According to PBEsol, Al4PSbAs2 in No. 82 has a formation energy of -0.36 eV/atom.
According to MACE-MPA-0 (machine-learned potential), RuCoAl in I4mm has a formation energy of -0.28 eV/atom.
According to PBE, CaMg in No. 166 has a formation energy of 0.06 eV/atom.
At the WC level, C16 Al2Cu (remark: doubtful: it includes the strain energy of another functional's geometry) shows a formation energy of -0.18 eV/atom. When it is measured, the formation enthalpy is -9.75 kcal/mol (298 K).
At the AM05 level, Co2CSe in No. 31 (remark: doubtful: it includes the strain energy of another functional's geometry) shows a formation energy of 0.17 eV/atom.
At the MACE-MPA-0 (machine-learned potential) level, CrMo3C2N2 in P-3m1 shows a formation energy of -0.15 eV/atom.
At the PBEsol level, Cu3Al2InO6 in C2/m shows a formation energy of -1.76 eV/atom.
According to PBEsol, CuAg5GaSn in No. 38 has a formation energy of 0.00 eV/atom.
At the PBEsol level, a 2D sheet of rhombohedral bismuth(III) telluride (1-layer) (remark: doubtful: it includes the strain energy of another functional's geometry) shows a formation energy of -0.17 eV/atom.
At the r2SCAN level, LaRu2As2 in No. 139 shows a formation energy of -0.87 eV/atom.
According to WC, rock-salt zirconium mononitride (remark: doubtful: it includes the strain energy of another functional's geometry) has a formation energy of -1.95 eV/atom. When it is measured, the formation enthalpy is -365.3 kJ/mol (298.15 K).
According to PBEsol, MgCd2ZnS4 in No. 156 has a formation energy of -0.86 eV/atom.
According to PBEsol, Li4CuAgAu2O4 in No. 42 has a formation energy of -1.08 eV/atom.
At the PBE level, Li4Bi2NbSbO12 in No. 44 shows a formation energy of -1.45 eV/atom.
At the r2SCAN level, Fe2CoPt2Mn3 in No. 12 (remark: doubtful: it includes the strain energy of another functional's geometry) shows a formation energy of -0.14 eV/atom.
At the PBEsol level, Ni2AlAs in Pmc21 shows a formation energy of -0.44 eV/atom.
At the PBE level, orthorhombic magnesium silicon nitride shows a formation energy of -1.19 eV/atom.
At the LDA level, TiTaW2 in Cmm2 shows a formation energy of -0.02 eV/atom.
At the PBE level, Ni2GeSi in Pmc21 shows a formation energy of -0.39 eV/atom.
According to PBEsol, YHo3N4 in Pm-3m has a formation energy of -1.74 eV/atom.
At the r2SCAN+rVV10 level, ScGe2InTe5 in P3m1 (remark: doubtful: it includes the strain energy of another functional's geometry) shows a formation energy of -0.48 eV/atom.
At the LDA level, CaSnO3 in Pnma shows a formation energy of -2.68 eV/atom.
At the MACE-MPA-0 (machine-learned potential) level, CaCoNiAs2 in I-4m2 shows a formation energy of -0.62 eV/atom.
According to PBEsol, In3AlGa4As8 in No. 6 (remark: doubtful: it includes the strain energy of another functional's geometry) has a formation energy of -0.26 eV/atom.